Si nitride Si-N scission by HF (Si(OH)3-NHSi(OH)3 cluster, aqueous phase), 1 M etchant, 3 more waters treated explicitly, associative channel | PBE0-D3(BJ)/SMD//B3LYP-D4 (remark: this method missed its lab check) | ΔGRC relative to isolated reactants (T = 25 °C): 13.6 kJ/mol | free energy of the Si–F bond-forming transition state TS1 relative to the isolated reactants at 25 °C: 44.9 kJ/mol | ΔG of the adduct intermediate with respect to the separate reactants at 25 °C: -13.2 kJ/mol | ΔG(isolated reactants → transition state 2) for cleavage of the Si–N bond at 25 °C: -3.2 kJ/mol | G_rel of the product complex (25 °C, reference: infinitely separated reactants): -45.3 kJ/mol
gaseous SOF3, name: trifluorooxosulfur | binary-encounter-Bethe (BEB) theory on Hartree-Fock orbitals with an ωB97M-V threshold (remark: not checked against measurements) | k_ion (Maxwellian electrons, kBT = 2 eV): 1.8e-17 m³/s | k_ion (Maxwellian electrons, kBT = 3 eV): 2.4e-16 m³/s | k_ion (Maxwellian electrons, kBT = 5 eV): 2.6e-15 m³/s | k_ion (Maxwellian electrons, kBT = 10 eV): 2.2e-14 m³/s
beta-silicon nitride, B substituting for Si, -1 charge state, 1 × 10²⁰ defects per cm³, at 300 K within the relaxation time approximation, excluding scattering by free carriers | HSE06 (partly with r²SCAN force constants) + T-matrix and Boltzmann transport (remark: the same calculation in r2SCAN missed its lab check on dopants that give free carriers; the defect's scattering is probably a little low; this method makes the pure crystal's conductivity far too high) | vibrational frequency below which modes carry 50% of the phonon heat flux: 4.5 THz | mean free path below which phonons carry 50% of the heat: 300 nm
α-cristobalite SiO2(101) with single silanols (one OH per surface Si) at 4.9 per nm², reaction O-SiMe3* + NH3 → O-H* + SiMe3(NH2) (inhibitor's displacement; following O-H* + SiMe3(NMe2) → O-SiMe3* + HNMe2; the grafted Si is bonded to one O of the surface), 1.63 nm² supercell | transition-state theory on ωB97M-V//r²SCAN+rVV10 (remark: not checked against measurements; a higher saddle may lie on the way) | log10 of the rate constant in s⁻¹ from the adsorbed state at 300 °C: -3.3 | log10 of the rate constant in s⁻¹ from the adsorbed state at 400 °C: -1.1
CH2 on the (0001) surface of cobalt | r²SCAN+rVV10//rev-vdW-DF2 (remark: the same calculation in rev-vdW-DF2 missed its lab check) | ΔE_form (ref. CH4(g) and H2(g)): 1.06 eV
gas-phase dissociative electron attachment e⁻ + SiMe3(NEtMe) → SiMe2(NEtMe) + CH3⁻ | ωB97M-V//ωB97X-D3(BJ) (remark: not checked against measurements) | thermodynamic threshold (T = 0 K): 3.89 eV
P42/nmc-phase Hf0.5Zr0.5O2 whose cation sites are 6.25% Ni and whose O sites are 3.12% vacant, the vacancies compensating the dopant, zero external stress, random alloy modelled by one Hf15Zr15Ni2O62 SQS | r²SCAN (remark: the same calculation in r2SCAN+rVV10 missed its lab check; the tetragonal cell is distorted, and is tetragonal only on average) | tr(ε^S)/3 (static, relative): 31.6 | smallest principal component of the clamped static dielectric tensor: 19.9 | second-largest principal static permittivity at constant strain: 30.7 | largest eigenvalue of the static dielectric tensor at fixed strain: 44.2
gas-phase ion-pair dissociation e⁻ + SiH2 → SiH⁺ + H⁻ + e⁻ | CCSD(T)//ωB97X-D3(BJ) (remark: not checked against measurements) | thermodynamic threshold (T = 0 K): 10.44 eV